formula	space group	system	theory	remark	true axial stress σ_t under 10% tensile strain [GPa]	true axial stress σ_t under 12.5% tensile strain [GPa]	true axial stress σ_t under 15% tensile strain [GPa]	true axial stress σ_t under 17.5% tensile strain [GPa]	true axial stress σ_t under 20% tensile strain [GPa]	true axial stress σ_t under 22.5% tensile strain [GPa]
RuSi	Pm-3m	under a constant hydrostatic pressure of 4 GPa, in tension along [111], other stresses relaxed, stress and strain counted from the hydrostatic state	r2SCAN	past the first instability in r2SCAN	18.4	20.7	22.1	22.9	23.3	23.5